scalar-relativistic r²SCAN run on neutral He atom interacting with a neutral Be atom in vacuum, best candidate found for the electronic ground state finished: excitation energy from the lowest to the next electron configuration found at 0.4 Å = 0.35 eV, excitation energy from the lowest to the next electron configuration found at 0.45 Å = 0.20 eV, excitation energy from the lowest to the next electron configuration found at 0.5 Å = 0.09 eV, excitation energy from the lowest to the next electron configuration found at 0.6 Å = 0.06 eV, excitation energy from the lowest to the next electron configuration found at 0.7 Å = 0.12 eV, excitation energy from the lowest to the next electron configuration found at 0.8 Å = 0.12 eV
PBEsol (partly with r²SCAN force constants) + T-matrix and Boltzmann transport run on diamond-cubic Ge [Fd-3m], C on Ge's site, neutral, 1e20 defects/cm³ (remark: the same calculation in r2SCAN missed its lab check; the host's gap nearly or wholly closes in this functional; sensitive to a small gap between the defect's levels) finished: defect contribution to the mean phonon scattering rate at 0.5 THz = 0.011 ns⁻¹, defect contribution to the mean phonon scattering rate at 1 THz = 0.21 ns⁻¹, defect contribution to the mean phonon scattering rate at 1.5 THz = 2.1 ns⁻¹, defect contribution to the mean phonon scattering rate at 2 THz = 18 ns⁻¹, defect contribution to the mean phonon scattering rate at 3 THz = 62 ns⁻¹, defect contribution to the mean phonon scattering rate at 4 THz = 14 ns⁻¹
TASK on r²SCAN+rVV10 geometries run on Ta-substituted 2H-MoS₂ (P63/mmc, 12.5% of the Mo sublattice, 2.3×10²¹ dopants/cm³), bulk layered compound, periodic impurities in the neutral charge state, lattice vectors from r2SCAN+rVV10 before doping, SOC off (remark: the same calculation in HSE06 missed its lab check; the band edge that is followed isn't the host's outermost in this method) finished: calculated doping-induced band gap change between the host-like band edges = -0.167 eV
PBEsol run on polar orthorhombic HfO₂ (No. 29) with Sr on 6.25% of cation sites, filling adjacent cation planes perpendicular to the b axis one after another, and compensating vacancies on 3.12% of O sites, homogeneous switching, Pca2_1 → Pbcm → Pca2_1 with O crossing the cation planes, stress-free Hf₃₀Sr₂O₆₂ cell (remark: not checked against measurements) finished: polarization reversal barrier = 199.7 meV per formula unit, end-point energy difference of the switching path (final minus initial) at fixed dopant arrangement = -0.1 meV per formula unit, Psp (half the switching charge along c) = 64.7 μC/cm²
r²SCAN-D4//ωB97X-D3(BJ) run on the gas-phase dissociative electron attachment e⁻ + SeBr → Se + Br⁻ (remark: not checked against measurements) finished: reaction threshold energy from thermochemistry at 0 K = -0.83 eV
PBEsol + Boltzmann transport with a constant relaxation time run on Cr3Si-type Mo₃Sn, r2SCAN-relaxed structure (remark: the same calculation in r2SCAN missed its lab check on Hall coefficients for a constant mean free path; the mean Hall coefficient's sign depends on the scattering that is assumed) finished: ordinary low-field Hall coefficient RH at 295 K (negative for electrons) = 0.636 ×10⁻¹⁰ m³/C
r²SCAN+rVV10 run on orthorhombic germanium monoselenide, copper-on-germanium substitution (Cu_Ge) finished: Cu–Se nearest-neighbour bond length for charge -1 = 2.30 Å, Cu off-site displacement, q = -1 = 1.01 Å
r²SCAN+rVV10//rev-vdW-DF2 run on HCl adsorbed on Ni(111) (remark: the same calculation in rev-vdW-DF2 missed its lab check) finished: adsorption energy, with more negative values meaning stronger binding = -0.32 eV
RPBE//rev-vdW-DF2 run on cyclo[C(CH3)N(CH3)SiN(CH3)] adsorbed on Ir(111) (remark: the same calculation in rev-vdW-DF2 missed its lab check) finished: ΔE_form (ref. CH₄(g), NH₃(g), SiH₄(g), H₂(g)) = 4.45 eV
r²SCAN+rVV10 run on Si₀.₅Ge₀.₅(100)-(2×1) with one H per dimer atom, etch step (*Ge)(*GeH)(*Si)SiH + HF(g) + HF(g) → (*Ge)(*GeH)(*Si)SiF + HF(g) + H2(g) (HF replacing H, with a second HF as the proton's relay), initial bond lengths at one Si site: Si–H 1.49 Å, Si–Si 2.36 Å, Si–Ge 2.40 and 2.45 Å, cell area 1.22 nm² (remark: one random arrangement of the alloy) finished: bond length of the newly formed Si–F bond in the product state = 1.61 Å
LDA run on polar o-Hf₀.₅Zr₀.₅O₂ co-doped on the cation sublattice with La (6.25%) and Ta (6.25%), 0 GPa, one Hf₁₄Zr₁₄La₂Ta₂O₆₄ quasirandom supercell, spatially uniform +P to −P switching, cross-plane oxygen motion through Pbcm (remark: the same calculation in r2SCAN+rVV10 missed its lab check; real films switch at far lower fields) finished: intrinsic coercive field from the maximum slope of the switching path, forward = 17.1 MV/cm, intrinsic coercive field from the maximum slope of the switching path, backward = 16.3 MV/cm
r2SCAN run on amorphous In-Ga-Zn oxide (In:Ga:Zn = 1:1:4), H atom (neighbours Ga at 1.61 Å (which has 3 O), Zn at 2.04 Å (4 O), Zn at 2.21 Å (4 O); nearest O at 2.52 and 2.60 Å) at an O vacancy holding two H (charge 0; as two H on metals; the missing O was bonded to 2 Ga and 1 Zn; nearest metals Zn at 1.9 Å, Ga at 1.9 Å, Ga at 2.1 Å, Ga at 3.0 Å and Ga at 3.1 Å) (remark: such values missed their lab check, which had only other elements; a learned potential made the glass; includes a lasting rearrangement of the glass) finished: C_Q(²H) = 0.064 MHz, asymmetry parameter of the nuclear quadrupole interaction = 0.20
r²SCAN on r²SCAN+rVV10 geometries run on amorphous phase of AlN, one Ar atom, at the bottleneck of one cell, in a ring of 5 Al and 5 N atoms, centered 1.44 Å from the nearest atom of the unperturbed glass, shortest contact Ar–Al 2.21 Å (remark: not checked against measurements; a learned potential made the glass; bonds of the glass change; a lower path may be missing) finished: Ea for permeation (highest transition state on the easiest route through the glass vs. the free gas) = 8.37 eV, percolation barrier for diffusion through the glass, measured from the deepest site = 5.18 eV
RPBE//rev-vdW-DF2 run on reaction CH3OH* → CH3* + OH* on Rh(111) precovered with 1.9 acac per nm², 1.57 nm² cell, acac: acetylacetonate (remark: the clean surface's cell may differ in width) finished: ETS(covered) − ETS(clean), both relative to the gas phase = 0.01 eV
transition-state theory on rev-vdW-DF2//r²SCAN+rVV10 run on bare W(110), reaction AlMe3 → AlMe2* + Me* (AlMe3 = trimethylaluminium) at a full inhibitor layer of acetic acid (bound by AcOH → C2H3O2* + ½ H2; 7.4 per nm²), 1.48 nm² cell, gas at 10 Pa (remark: not checked against measurements; from a constrained structure, not a true saddle; with estimated vibrations) finished: log k (base 10, k in s⁻¹) for the surface reaction from the adsorbed state at 250 °C = -43.6
PBE0-D3(BJ)//ωB97X-D3(BJ) run on the gas-phase protolysis Rh(CH2CHCH2)(CO)2 + HI → RhI(CO)2 + CH3CHCH2 (remark: the same calculation in ωB97M-V missed its lab check on activation energies) finished: singlet TS enthalpy at 298 K with respect to the isolated reactants (step 2 of 2) = 15.0 kJ mol⁻¹
transition-state theory on PBE0-D3(BJ) run on the gas-phase reaction SiH3Me + H2O → SiH3(OH) + CH4 (remark: not checked against measurements; the barrier from the reactants' complex may be much higher) finished: log10(k_obs/s⁻¹) under pseudo-first-order conditions, 100 Pa co-reactant, 200 °C = -16.8, log10(k_obs/s⁻¹) under pseudo-first-order conditions, 100 Pa co-reactant, 300 °C = -13.3, log10(k_obs/s⁻¹) under pseudo-first-order conditions, 100 Pa co-reactant, 400 °C = -10.8
rev-vdW-DF2 run on AlH(CH₂CHCH₂) on Al/Ni-terminated NiAl(110) finished: shortest Al–Ni bond length between adsorbate and surface = 2.33 Å, minimum Al(ads)-Al(surf) bond distance = 2.79 Å, shortest H–Ni bond length between adsorbate and surface = 1.56 Å, d_max(C-C) within the adsorbate = 1.48 Å, intramolecular Al–C bond length of the adsorbed species = 1.99 Å, intramolecular Al–H bond length of the adsorbed species = 1.86 Å
rev-vdW-DF2//r²SCAN+rVV10 run on CF₂/Si(100)-(2×1)-Cl (one Cl bonded to each dimer atom), coverage 0.85 per nm², reacted: its C on 2 Si, inserted into a surface bond, and in the surface 1 Si-Si bond opened (remark: not checked against measurements; other products may be lower) finished: reaction energy for chemisorption from the gas, with reaction at the surface (negative = exothermic) = -2.06 eV
r²SCAN+rVV10 on rev-vdW-DF2 geometries run on clean alpha-Al₂O₃ (0001), ordered monolayer of the thiol C8H18S (R-SH → RS* + H*, R = octyl, H* on a surface anion), 5.11 molecules per square nanometre, with 1 in the computational cell (remark: this kind of calculation missed its lab check; such changes were mostly too negative) finished: work function change upon coating (vacuum level shift, no band bending) = 0.85 eV
r2SCAN run on P at the (11-22)[1-100] symmetric tilt grain boundary in hcp Ru, most stable site, one solute atom per 0.95 nm² finished: distance from the P solute to the nearest Ru atom = 2.45 Å, net Bader charge of the P solute = -0.35 e, atomic volume of the P solute (Voronoi) = 13.4 Å^3
optB88-vdW//rev-vdW-DF2 run on MoBr₄(g) + 4/3 NH₃(g) → Mo(s) + 2/3 N₂(g) + 4 HBr(g) (remark: this method missed its lab check, putting depositions too far uphill) finished: electronic energy change of the reaction, ΔE = 2.20 eV, reaction free energy at 200 °C with each gas at 1 bar = 0.41 eV, reaction free energy at 300 °C with each gas at 1 bar = 0.13 eV, reaction free energy at 400 °C with each gas at 1 bar = -0.14 eV
RPBE ΔSCF on r²SCAN+rVV10 geometries run on pristine aluminum (111) substrate, surface Al atom (bonded to 9 Al, and to Al of the adsorbate; 0.1 Å above the adsorbate-free surface's top heavy atom) beside intact adsorbed AlCl3, 0.91 nm⁻² coverage (remark: its lab check passed, but had no case like this) finished: EB(Al 2p3/2) (EF = 0, calibrated to one experimental line) = 72.47 eV, EB(Al 2p3/2) − EB(substrate Al 2p3/2) = -0.17 eV
HSE06 run on complex of one oxygen vacancy and 2 hydrogen atoms near the a-Al₂O₃/a-In₃GaZn₂O₈ interface, in the amorphous Al₂O₃, 0.4 Å away from interface 2 (remark: one site in one model; a nearby site is lower; a lower state of another sort isn't counted; includes a wider rearrangement of the stack; a lower structure may be missing; not checked against measurements) finished: BE (positive if bound) vs. 2 separate interstitial H 5.8 Å into a-Al₂O₃, EF set at the a-In₃GaZn₂O₈ CBM = -0.12 eV
ωB97X-D3(BJ) run on conversion of Ir(acac)(CO)₂ to Ir(SiH₂Cl)(acac)Cl(CO)₂ by vapor-phase oxidative addition of SiH₂Cl₂, acac: acetylacetonate finished: entropy of the singlet transition state relative to the separated reactants at 298 K and 1 bar = -185.6 J/(mol K), ΔE_ZPE (singlet TS minus separated reactants) = 2.5 kJ mol⁻¹
PBE0-D3(BJ)/SMD//B3LYP-D4 run on Si–H bond cleavage in SiF₃-H by OH⁻ in aqueous solution, 3 extra explicit H2O, [etchant] = 1 M, associative pathway (remark: this method missed its lab check) finished: Gibbs energy change ΔG for forming the prereaction complex from the separated reactants at 25 °C = 34.3 kJ mol⁻¹, Gibbs free energy of the intermediate (adduct) relative to the separated reactants at 25 °C = -69.1 kJ mol⁻¹, Gibbs energy of the second transition state relative to the separated reactants (Si-O forms, Si-H breaks and 3 H transfers, 25 °C) = 23.3 kJ/mol, free energy of the product complex with respect to the isolated reactants at 25 °C = -148.3 kJ mol⁻¹
PBEsol run on a single Ag adatom on bare cubic TaN(100), distorted, unreacted with the surface (remark: the same calculation in r2SCAN+rVV10 missed its lab check; a soft, vacancy-free slab, unlike the real crystal) finished: binding energy relative to the free atom (positive = bound) = 1.93 eV
r²SCAN+rVV10 run on (0001) face of beta-Si₃N₄ carrying 6.0 NH₂ sites and 6.0 NH sites per nm², band of the rock of CH3 bonded to Si (the highest in wavenumber of 3 such; 2 modes per cell) at the reacting site after the step N-H* + SiMe2(NMe2)2 → N-SiMe2(NMe2)* + HNMe2, 1.5 nm² per periodic cell (remark: such values missed their lab check in r2SCAN+rVV10; the product may have lower forms) finished: intensity-weighted centroid of the harmonic frequencies = 846 cm^-1, harmonic vibrational frequency upon H-to-D isotopic substitution = 738 cm^-1
DLPNO-CCSD(T)/CBS//B3LYP-D4 plus ωB97M-V/SMD solvation run on aqueous cleavage of the Si-O bond of SiH2(SiH3)-OH (a cluster model of silicon) by HF with H3O⁺, microsolvated by 3 additional H2O, c(preassociated etchant) = 1 mol/L, associative path (remark: this method missed its lab check) finished: ΔG‡(25 °C, largest rise from reactants or any earlier minimum) = 55.4 kJ mol⁻¹, log10 of the per-bond transition state theory rate in s⁻¹ at 25 °C with 1 M preformed etchant complex = 3.1
DD-RSH-CAM run on magnesia, antimony-on-magnesium substitution (Sb_Mg) (remark: the host's gap may be too wide) finished: trap level Et − Ev (+1/+3) = 4.74 eV, trap depth Ec − Et (+1/+3) = 3.78 eV, trap level Et − Ev (−1/+1) = 7.22 eV, trap depth Ec − Et (−1/+1) = 1.31 eV
CCSD(T)//PBE0-D3(BJ) run on gas-phase reaction Ga(nPr)3 → GaH(nPr)2 + propene (remark: not checked against measurements) finished: 298 K reaction enthalpy = 104.5 kJ mol⁻¹
r²SCAN (VASP) run on SiC [P63mc], Ge on Si's site at the double Shockley stacking fault (6,2) on (0001), 4H polytype, Zhdanov numbers counted towards the Si face, charge 0, relative to its hexagonal site in the bulk (remark: not checked against measurements) finished: relative defect energy ΔE at a cubic (k) site 0.9 Å from the fault mid-plane towards the anion-polar face = 0.018 eV, site energy ΔE in a cubic stacking environment, 1.6 Å from the centre of the planar defect towards the cation-terminated face = 0.018 eV, relative defect energy ΔE at a cubic (k) site 3.5 Å from the fault mid-plane towards the anion-polar face = 0.018 eV, site energy ΔE in a cubic stacking environment, 4.1 Å from the centre of the planar defect towards the cation-terminated face = 0.020 eV, site energy ΔE in a cubic stacking environment, 14.2 Å from the centre of the planar defect towards the cation-terminated face = 0.033 eV